When GaTaOCl₄ (C2, no. 5) is calculated with LDA, the theoretical direct band gap is 2.212 eV. When Ti<sub>Ca</sub> in CaCu<sub>4</sub>In intermetallic (F-43m, #216) (1 in 4) is calculated with TM, the electronic density of states near the Fermi level (within about 0.4 eV) is 0.401 states/eV per atom. We ran vdW-DF-cx on neutral V<sub>S</sub> (site 2 of 4) in SnPt<sub>2</sub>S<sub>4</sub>Se<sub>2</sub> (P3m1, #156) (36-atom cell, from the pure elements) (remark: doubtful: it relaxed to a cell whose proportions differ from the given one's by over 8%) and found that its formation enthalpy is 2.59 eV. When the (11-20) facet of SrCaZn<sub>2</sub>Sn<sub>2</sub> intermetallic (P3m1, #156) (9.3 Å film) is calculated with PBEsol, the electronic density of states near the Fermi level (within about 0.2 eV) is 0.231 states/eV per atom. We ran BEEF-vdW on the (110) facet of AgAuPdSn intermetallic (F-43m, #216) (4.6 Å film) (remark: doubtful: it includes the strain energy of another functional's geometry) and found that its surface energy γ is 0.63 J m-2. When Ta<sub>Sc</sub> (15-fold site) in scandium nickel phosphide Sc<sub>2</sub>Ni<sub>12</sub>P<sub>7</sub> (P-6, #174) (1 in 4) is calculated with r2SCAN+SOC, the ΔE<sub>sub</sub> is 2.28 eV. When the (111) facet of CuSn<sub>2</sub> intermetallic (Fm-3m, #225) (7.4 Å film) is calculated with LDA (remark: doubtful: it includes the strain energy of another functional's geometry), the surface energy γ is 0.64 J m-2. When Zr3Nb3Au2 (R32) is calculated with MACE-MPA-0 (machine-learned potential), the E<sub>f</sub> is -0.19 eV atom⁻¹. We ran r²SCAN on Ni substituting for Rh in CsCl-type RhIn (Pm-3m) (25% Ni) and found that its electronic density of states near the Fermi level (within about 0.4 eV) is 0.544 states/eV per atom. We ran PBEsol on IrNi<sub>5</sub>Zn<sub>6</sub> intermetallic (Cmmm, #65) and found that its E<sub>f</sub> is -0.25 eV atom⁻¹. When BaIr<sub>2</sub>BAs (I4mm, #107) is calculated with PBEsol (remark: without LO-TO splitting), the highest phonon wavenumber at q = 0 (without LO–TO splitting) is 491 cm⁻¹. When BaAlP<sub>2</sub>O<sub>8</sub> (P-3m1, #164) is calculated with PBEsol, the bulk modulus B is 82 GPa.